Simulation summary

Calculations on InBAsSb (R3m, No. 160) with PBE (remark: doubtful) yield a G_VRH of 34.78 GPa, a Young's modulus (Voigt–Reuss–Hill average) of 87.82 GPa, a second-order elastic constant C11 of 102.2 GPa, a second-order elastic constant C12 of 41.02 GPa, a second-order elastic constant C13 of 30.31 GPa and a second-order elastic constant C33 of 151.3 GPa.

With PBEsol, we obtain for LaFeNi4 (P-6m2) a cell length a of 4.968 Å, a lattice parameter c of 3.920 Å, a crystallographic density D_x of 8.511 g/cm^3, an average nearest-neighbor distance ⟨d_NN⟩ of 2.501 Å, a shortest Ni–neighbor distance in the first coordination shell of 2.427 Å and a maximum first-shell bond length around nickel of 2.490 Å.

Calculations on rutile TiO2 (P42/mnm, No. 136) with GW (G0W0@LDA) yield a calculated minimum direct band gap of 3.276 eV. As measured, TiO2 (P42/mnm) has a smallest direct gap of 3.2 eV (rutile).

Calculations on NbTi3O8 (Immm, No. 71) (biaxially strained by -1% in the (001) plane) with PBEsol yield a cell length a of 5.870 Å, a b of 6.493 Å, a lattice parameter c of 6.635 Å, a crystallographic density D_x of 4.787 g/cm^3, an average nearest-neighbor distance ⟨d_NN⟩ of 1.953 Å and a shortest Ti–neighbor distance in the first coordination shell of 1.929 Å.